First-principles data

C20H20MnN2O8 in P-1, no. 2 by r²SCAN+rVV10 shifted to the HSE06 gap => refractive index at 589 nm for light polarized at 31° to b 1.62, refractive index at 589 nm in a direction 12° from the a axis 1.80, refractive index n for 589 nm light polarised at 43° to the c axis 1.91
ordered VBr1.5Cl0.5 in C2/m, no. 12 by r²SCAN+U+rVV10 shifted to the HSE06 gap => n(589 nm) for E ⊥ bc 1.93, nc(589 nm) 2.00, refractive index n along [010] at λ = 589 nm 2.00
CaGe2VO7 in C2, no. 5 by r²SCAN+U shifted to the HSE06 gap => refractive index n for 589 nm light polarised at 40° to the c axis 1.94, refractive index n along [010] at λ = 589 nm 1.95, refractive index at 589 nm in a direction 31° from the a axis 2.03
Pb6(Te2O6)(TeO3)2Br4 in C2/m, no. 12 by r²SCAN shifted to the HSE06 gap => refractive index n for 589 nm light polarised at 32° to the c axis 2.22, refractive index n along [010] at λ = 589 nm 2.34, refractive index at 589 nm in a direction 48° from the a axis 2.35